[r2SCAN] near-interface Si dangling bond backed by three C, SiO2 on the polar faces of 4H-SiC, model 3, 0.6 Å into the 4H-SiC from interface 1, the Si face, (0001), of 4H-SiC against SiO2, total charge 0, reaction: Si• + H2O → Si-OH + H (remark: one path at one site in one model; the released atom ends up bonded, not free; the top is that of the reactants' approach, before the bond breaks; not checked against measurements): forward barrier = 0.17 eV, reverse barrier = 2.56 eV
[HSE06] O-back-bonded Si dangling bond (two Si neighbours plus one O) near SiO2 on Si(001), model 3, 0.7 Å into the Si from interface 2, total charge -1, reaction: Si-H + H in a bond of the channel → bare Si + H2 (remark: one path at one site in one model; the bonds that change differ from those named; more than one step, with one saddle converged; this method missed its lab check): forward barrier = 1.06 eV
[HISS] regular Ge–Ge linkage near the (001) Ge/GeO2 interface (model #2), 0.0 Å into the Ge from interface 1, total charge +1, reaction: Ge-H-Ge → Ge-Ge + H on a nearby anion (remark: one path at one site in one model; not checked against measurements): forward barrier = 1.65 eV
[HSE06] near-interface oxygen vacancy in a-Hf0.5Zr0.5O2/a-SiO2, 1.2 Å into the amorphous Hf0.5Zr0.5O2 from interface 1, total charge 0, reaction: the O vacancy + H2 → 2 H on its cations (remark: one path at one site in one model; may include a change elsewhere in the stack; the start differs between HSE06 and r2SCAN; not checked against measurements): forward barrier = 0.47 eV, reaction energy (final less initial state) = -1.50 eV
[HISS] a regular Si-O bond near the interface of HfO2/SiO2 on Si(110), 1.0 Å into the amorphous SiO2 from interface 1, the upper (110) face of Si against SiO2, total charge 0, reaction: among the atoms of Si-O + H2O, a step that breaks O-H and forms O-H, O-Hf and Si-O (remark: one path at one site in one model; a more direct path may be much lower; an end point may not be fully relaxed; may include a change elsewhere in the stack; not checked against measurements): forward barrier = 0.75 eV, reverse barrier = 0.41 eV
[RPBE] near-interface Si dangling bond with Si-Ge, Si-O and Si-Si back bonds in the stack of SiO2 on Si0.5Ge0.5(001) biaxially strained to match Si, 0.7 Å into the Si0.5Ge0.5 from interface 2, total charge 0, reaction: Si• + HF → Si-F + H (remark: one path at one site in one model; the released atom ends up bonded, not free; an end point may not be fully relaxed; the climb out of an intermediate well exceeds this barrier; more than one step, with one saddle converged; the path dips below its start; not checked against measurements): forward barrier = 0.11 eV